First-principles data

Calculations on a (001)-oriented PdAu2 surface [I4/mmm] (d_slab = 11.8 Å) with PBE yield a work function of 5.16 eV.
With r²SCAN, we obtain for a (11-20)-oriented TiNbInC surface [P-6m2] (d_slab = 7.9 Å) a work function of 3.60 eV.
With PBEsol, we obtain for a (110)-oriented TaIrSi2 surface [Pmn2_1] (d_slab = 10.0 Å) a work function of 4.73 eV.
Calculations on a (110)-oriented TiTaSi4 surface [F222] (d_slab = 8.3 Å) with LDA yield a work function of 4.18 eV.
Calculations on a two-dimensional structure of 1T-TiSe2 [P-3m1] (4L) with r²SCAN yield a work function of 5.49 eV.
With PBE, we obtain for the (001) surface of B20 CoSi [P213] (6.6 Å film) a work function of 4.56 eV. Measurements on CoSi (P213) find a work function of 4.87 eV (polycrystal).
Calculations on a (311)-oriented cubic Mg2Ge surface (d_slab = 5.8 Å) with PBEsol+D3(BJ) (remark: doubtful) yield a work function of 4.21 eV.
Calculations on the (110) surface of Ru2Cu3Al5 [C2/m] (15.9 Å film) with BLYP yield a work function of 3.91 eV.
With PBE, we obtain for the (001) surface of C54 TiSi2 [Fddd] (6.4 Å film) a work function of 3.79 eV. Experimentally, TiSi2 (Fddd) has a work function of 3.95 eV.
Calculations on the (110) surface of Ti2PtZn [P4mm] (6.8 Å film) with LDA yield a work function of 4.68 eV.
With PBE, we obtain for a (101)-oriented Na2Zn surface [I4/mcm] (d_slab = 4.5 Å) a work function of 2.67 eV.
With r²SCAN, we obtain for a (001)-oriented MoPt2-type VNi2 surface (d_slab = 11.3 Å) a work function of 4.96 eV.
With PBE, we obtain for a (001)-oriented rock-salt SnP surface (d_slab = 5.6 Å) a work function of 4.57 eV.
Calculations on a neutral gallium monovacancy (VGa) in a sheet of GaSe (calculated in a cell of 36 atoms) with PBEsol yield a work function of 5.66 eV.
With PBE, we obtain for a neutral lead-on-selenium antisite defect (PbSe) in a sheet of SnPbSSe (calculated in a cell of 36 atoms) (remark: doubtful) a work function of 4.04 eV.
With PBE, we obtain for a magnesium-on-chromium substitution (MgCr) in a sheet of CrCl3 (substituted fraction x = 1/8) a work function of 6.85 eV.